Calculated properties

BaSm$_{2}$O$_{4}$ in Pnma
functional: DD-r2SCANH
remark: 4f levels left out
excess of the least direct gap over the band gap by DD-r2SCANH: 0.00 eV

HfZr$_{2}$Se$_{6}$ in P-3m1
functional: DD-r2SCANH with spin-orbit coupling
excess of the least direct gap over the band gap by DD-r2SCANH: 0.75 eV

Ti$_{2}$Sn$_{3}$O$_{10}$ in Cmmm
functional: DD-r2SCANH with spin-orbit coupling
excess of the least direct gap over the band gap by DD-r2SCANH: 0.00 eV

Ruddlesden-Popper dibarium stannate
functional: DD-r2SCANH with spin-orbit coupling
excess of the least direct gap over the band gap by DD-r2SCANH: 0.32 eV